Computed values

* orthorhombic F1 Nb1 O4 Se1 in Pca2$_1$, orthorhombic: r2SCAN+rVV10 enthalpy of formation -2.1 eV/atom